At the r2SCAN level, a neutral O vacancy in IrTaO4 (I41md) (site 8b at 0 0.21 0.26, O-rich) shows a formation energy E_f of 4.10 eV. According to r2SCAN, a neutral N vacancy in Sc3AlN (Pm-3m) (N-rich) has a formation energy E_f of 5.35 eV. At the r2SCAN level, a neutral v(Ge) center in thorium digermanide (Cmcm) (Wyckoff position 4c at (0, 0.75, 0.25), Ge-rich limit) shows a formation energy E_f of 1.34 eV. According to r2SCAN, a neutral Mn vacancy in Mn3As (Cmcm) (site 4c at 0 0.81 0.25, Mn-rich) has a formation energy E_f of 0.64 eV. According to r²SCAN+U, a neutral Va(V) center in iron tetrapolyvanadate (P2₁/c) (4e (0.25, 0.22, 0.67), V-rich environment) has a formation energy E_f of 10.48 eV. According to r2SCAN, a neutral Sc vacancy in ScFe6Ge4 (R-3m) (Sc-rich) has a formation energy E_f of 2.44 eV. At the r2SCAN level, a neutral v(Cu) center in C15 Cu₂Mg (Cu-rich limit) shows a formation energy E_f of 1.22 eV. At the r2SCAN level, a neutral Li vacancy in LiPbP3O9 (P-1) (Li-rich) shows a formation energy E_f of 6.02 eV. At the r2SCAN level, a neutral Fe vacancy in Sc6FeTe2 (P-62m) (Fe-rich) shows a formation energy E_f of 0.78 eV. At the r2SCAN level, a neutral v(Bi) center in BiYO₄ (P2/c) (Bi-rich limit) shows a formation energy E_f of 6.56 eV. According to r²SCAN+U, a neutral Na vacancy in NaFe3(SO4)2(OH)6 (C2) (Na-rich) has a formation energy E_f of 5.20 eV. At the r2SCAN level, a neutral v(Co) center in CsCl-type cobalt monosilicide (Pm3̄m) (Co-rich limit) shows a formation energy E_f of 0.54 eV. At the r2SCAN level, a neutral v(O) center in cubic Ti₃Zn₂O₈ (Wyckoff position 8c at (0.39, 0.39, 0.39), O-rich limit) shows a formation energy E_f of 5.31 eV. At the r2SCAN level, a neutral N vacancy in Ba3FeN3 (P63/m) (N-rich) shows a formation energy E_f of 2.50 eV. According to r2SCAN, a neutral Va(Co) center in CoVB₃ (Cmcm) (Co-rich limit) has a formation energy E_f of 1.97 eV. According to r2SCAN, a neutral v(O) center in ZnYPO (R3̄m) (O-rich limit) has a formation energy E_f of 6.49 eV.